Computed values

Within DFT (PBEsol), rammelsbergite (NiAs₂) (biaxially strained by +2.25% in the (001) plane) is found to have a DOS within ~0.2 eV of EF of 0.419 states/eV per atom, an elastic strain energy of 9.691 meV/atom and a mean in-plane stress (negative in compression) of 4.199 GPa.
Within r2SCAN meta-GGA, Mn₂Co₃Al (space group Cmmm, No. 65) is found to have a DOS within ~0.2 eV of EF of 0.440 states/eV per atom, a spin polarisation of the electronic states near the Fermi level of 57.26 % and a maximum local spin moment of 3.033 Bohr magnetons.
Within optB88-vdW, Pd₈Al (space group I4/mmm, No. 139) is found to have a DOS within ~0.2 eV of EF of 1.074 states/eV per atom.
Within HSE06 hybrid DFT, B2 IrAl (biaxially strained by +1.5% in the (111) plane) (remark: doubtful) is found to have a DOS within ~0.2 eV of EF of 0.156 states/eV per atom and a mean carrier speed at the Fermi energy of 6.286 10⁵ m/s.
Within HSE06 hybrid DFT, Ga₃PAs₂ (space group P-3m1, No. 164) is found to have a DOS within ~0.2 eV of EF of 0.372 states/eV per atom.
Within HSE06+D3(BJ), AuAgBr₅ (space group C2/m, No. 12) (biaxially strained by -0.8% in the (100) plane) (remark: doubtful: the k-mesh, or the interpolation on it, may be too coarse) is found to have a DOS within ~0.2 eV of EF of 0.066 states/eV per atom.
Within DFT (PBEsol), In₂BP₂As (space group I-4m2, No. 119) is found to have a DOS within ~0.2 eV of EF of 0.076 states/eV per atom, a VRH shear modulus G of 32.71 GPa, a Young's modulus (Voigt–Reuss–Hill average) of 86.34 GPa, an elastic stiffness constant C11 of 120.9 GPa, an elastic stiffness constant C12 of 48.23 GPa and an elastic stiffness constant C13 of 61.59 GPa.
CaSn2 (space group R-3m) was studied in SCAN, where its DOS within ~0.2 eV of EF equals 0.182 states/eV per atom and its mean carrier speed at the Fermi energy equals 4.751 10⁵ m/s.
SrAg₂Sn₃ (space group P6/mmm, No. 191) (in the SrAg₂Al₃ lattice) was studied in HSE06 hybrid DFT, where its DOS within ~0.2 eV of EF equals 0.271 states/eV per atom.
Sc₃Te₂Se₂ (space group C2/m, No. 12) was studied in DFT (PBEsol), where its DOS within ~0.2 eV of EF equals 0.322 states/eV per atom, its VRH shear modulus G equals 36.37 GPa, its Young's modulus (Voigt–Reuss–Hill average) equals 89.56 GPa, its VRH Poisson's ratio equals 0.231, its vL (polycrystal) equals 4.398 km s⁻¹ and its transverse wave speed cT in a polycrystalline solid equals 2.601 km s⁻¹.
CaLiGa₃ (space group I-4m2, No. 119) (uniaxial strain ∥ [100]: -4.5%) was studied in DFT-LDA, where its DOS within ~0.2 eV of EF equals 0.361 states/eV per atom, its elastic strain energy equals 8.940 meV/atom and its σ (uniaxial, tension positive) equals -3.001 GPa.
Pb7Sn2 (space group P-31m) was studied in r²SCAN-L (remark: doubtful), where its DOS within ~0.2 eV of EF equals 0.443 states/eV per atom.
Ba₂AgCd₄Al₃ (space group P-4m2, No. 115) (in the Ba₂AgIn₄Al₃ lattice) was studied in HSEsol (remark: doubtful), where its DOS within ~0.2 eV of EF equals 0.514 states/eV per atom.
Within rSCAN, tetragonal Mo2B (space group I4/mcm) is found to have a DOS within ~0.2 eV of EF of 0.642 states/eV per atom.
γ-MoC (space group P-6m2, No. 187) was studied in r2SCAN meta-GGA, where its DOS within ~0.2 eV of EF equals 0.197 states/eV per atom, its mean carrier speed at the Fermi energy equals 5.816 10⁵ m/s, its VRH shear modulus G equals 249.5 GPa, its Young's modulus (Voigt–Reuss–Hill average) equals 609.0 GPa, its elastic stiffness constant C11 equals 639.9 GPa and its elastic stiffness constant C12 equals 226.2 GPa.
Within optB88-vdW, Au₄CuIn₄ (space group I-42m, No. 121) is found to have a DOS within ~0.2 eV of EF of 0.329 states/eV per atom.
Ni₂Cu₂Al₃ (space group I4mm, No. 107) (biaxially strained by +2.4% in the (001) plane) was studied in TM, where its DOS within ~0.2 eV of EF equals 0.342 states/eV per atom.
Zr2Te (space group Cmcm) (-3% biaxial strain in the (010) plane) was studied in rev-vdW-DF2, where its DOS within ~0.2 eV of EF equals 0.691 states/eV per atom.
La₅As₄Sb (space group I4/mmm, No. 139) (+1.5% biaxial (001) strain at constant perpendicular cell length) was studied in DFT (PBEsol), where its DOS within ~0.2 eV of EF equals 0.097 states/eV per atom, its elastic strain energy equals 7.051 meV/atom and its mean in-plane stress (negative in compression) equals 2.484 GPa.
NbCu₇ (space group Fm-3m, No. 225) was studied in DFT (PBEsol), where its DOS within ~0.2 eV of EF equals 0.677 states/eV per atom, its spin polarisation of the electronic states near the Fermi level equals 23.38 %, its VRH shear modulus G equals 58.24 GPa, its Young's modulus (Voigt–Reuss–Hill average) equals 155.8 GPa, its elastic stiffness constant C11 equals 202.3 GPa and its elastic stiffness constant C12 equals 138.9 GPa.
Within rev-vdW-DF2, B₃N₂As (space group Fmm2, No. 42) is found to have a DOS within ~0.2 eV of EF of 0.145 states/eV per atom.
Within vdW-DF3-opt1, Hf₂CoGe (space group P2₁/m, No. 11) is found to have a DOS within ~0.2 eV of EF of 0.911 states/eV per atom.
Nb₅Pb (space group Cmmm, No. 65) (strained +1.2% in shear between [001] and [100]) was studied in OFR2, where its DOS within ~0.2 eV of EF equals 0.848 states/eV per atom.
Within DFT-LDA, Sc₂Ru₃Co (space group R-3m, No. 166) is found to have a DOS within ~0.2 eV of EF of 0.943 states/eV per atom, a VRH shear modulus G of 64.23 GPa, a Young's modulus (Voigt–Reuss–Hill average) of 175.2 GPa, an elastic stiffness constant C11 of 321.1 GPa, an elastic stiffness constant C12 of 200.0 GPa and an elastic stiffness constant C13 of 141.4 GPa.
Within r2SCAN meta-GGA, SrIrNi (space group Imma, No. 74) (+1.6% strain along [100], no Poisson relaxation) is found to have a DOS within ~0.2 eV of EF of 0.721 states/eV per atom, an elastic strain energy of 3.175 meV/atom and a σ (uniaxial, tension positive) of 3.199 GPa.
Within DFT (PBEsol), HfZr3NbN5 (space group Imm2) (+2.25% shear strain between [001] and [010]) is found to have a DOS within ~0.2 eV of EF of 0.353 states/eV per atom, an elastic strain energy of 2.215 meV/atom and a shear stress τ of 2.747 GPa.
Pd₅SnPb (space group P4/mmm, No. 123) was studied in SCAN, where its DOS within ~0.2 eV of EF equals 0.236 states/eV per atom.
CaMg₂Ge₂ (space group I4/mmm, No. 139) was studied in DFT-LDA, where its DOS within ~0.2 eV of EF equals 0.362 states/eV per atom.
Within DFT-LDA, Cr₆InSi (space group Pm-3, No. 200) (biaxially strained by -2% in the (001) plane) is found to have a DOS within ~0.2 eV of EF of 0.599 states/eV per atom.
Within AM05, Ti₂Cu₃ (space group P4/nmm, No. 129) (biaxially strained by +3.6% in the (001) plane) is found to have a DOS within ~0.2 eV of EF of 0.542 states/eV per atom, a spin polarisation of the electronic states near the Fermi level of 0.31 % and a maximum local spin moment of 0.205 Bohr magnetons.
Cu₂HgPbS₂Se₂ (space group Fmm2, No. 42) was studied in r2SCAN meta-GGA, where its DOS within ~0.2 eV of EF equals 0.251 states/eV per atom.
Within DFT (PBEsol), Ga₃Al₂N₄P (space group R3m, No. 160) is found to have a DOS within ~0.2 eV of EF of 0.076 states/eV per atom.